Calculated properties

Crystal, Case, Theory, Remark, "Greatest depth of the O (below the host's highest atom, negative above it) [Å]", Closest approach of the projectile to any N atom [Å], Closest approach of the projectile to any Si atom [Å], Greatest recoil energy of any of the slab's Si atoms [eV], Greatest recoil energy of any of the slab's N atoms [eV]
reconstructed bare β-Si3N4(0001), "one impact of a neutral 25 eV O atom, at normal incidence, aim 0.1 Å from the highest Si, passing 0.10 Å from Si 0.6 Å beneath the top and 1.66 Å from N at the top, slab at T = 0 K", r2SCAN molecular dynamics, "one trajectory, not a mean", -0.39, 1.74, 1.07, 17.94, 5.97